First-principles data

Within RPA@PBEsol, tetragonal CoMn [P4/mmm, No. 123] (remark: not the ground state; doubtful: it includes the strain energy of another functional's geometry) is found to have an energy relative to the CsCl type structure of 134.7 meV/atom.

LaScAl2O6 [P4/mmm] was studied in r²SCAN, where its lattice constant a equals 5.242 Å, its lattice constant c equals 3.685 Å, its density equals 5.473 g/cm³, its mean distance to the nearest neighbour equals 1.998 Å, its shortest distance from Sc to its first shell of neighbours equals 2.575 Å and its longest distance from Sc to its first shell of neighbours equals 2.621 Å.

Within r²SCAN, a two-dimensional (2D) nanosheet of CdBr2 (uniaxially strained in-plane by -1%, normal to a shortest lattice vector) is found to have an energy relative to the unstrained cell of 0.518 meV/atom and a uniaxial stress, positive in tension of -0.270 N/m.

Ag2ZnSiSeTe3 [Cm] was studied in revPBE0, where its calculated smallest direct gap equals 1.633 eV.

trigonal CdBa2Br6 [P-31m, No. 162] was studied in HSE (remark: doubtful: it includes the strain energy of another functional's geometry), where its energy of formation equals -1.93 eV/atom.

Within GGA-PBEsol, monoclinic Cu11Rh [C2/m, No. 12] is found to have a density of states within about 0.4 eV of the Fermi level of 0.396 states/eV per atom, a shear modulus (Hill average) of 58.42 GPa, a Young's modulus (Hill average) of 157.9 GPa, a Poisson's ratio (Hill average) of 0.351, a longitudinal speed of sound in a polycrystal of 5.152 km/s and a transverse speed of sound in a polycrystal of 2.466 km/s.

Within SG4, tetragonal Bi2Ba4S [I4/mmm, No. 139] is found to have a volume of 43.1 Å³/atom.

Within HSE, tetragonal NbGaBa2O6 [P4/mmm, No. 123] (-0.8% uniaxial deformation along [100]) is found to have a calculated smallest direct gap of 2.565 eV, an energy relative to the unstrained cell of 0.654 meV/atom and a uniaxial stress, positive in tension of -2.094 GPa.

Sn5C4O [R-3m] was studied in r2SCAN+D3(BJ), where its density of states within about 0.2 eV of the Fermi level equals 0.183 states/eV per atom.

Within HSEsol, monoclinic Cr2Cu2Sr2TeS5 [Pm, No. 6] (remark: doubtful) is found to have a mean electron mass of 0.64 m_e.

Within BEEF-vdW, tetragonal Mg5Sr2Si3 [P4mm, No. 99] is found to have a reflectance at 589 nm of 54.48 %, a refractive index at 589 nm of 3.834, an extinction coefficient at 589 nm of 3.213, a refractive index at 193 nm of 0.526 and an extinction coefficient at 193 nm of 1.733.

tetragonal Bi2O2Te [I4/mmm, No. 139] (+0.5% uniaxial deformation along [110]) was studied in TM, where its calculated band gap equals 0.00 eV.